Calculated properties

We ran ωB97X-D3(BJ) on gaseous GeHFCl2⁺ (doublet, cation of: dichlorofluorogermane) and found that its angle between the Ge–F and Ge–H bonds is 118 °.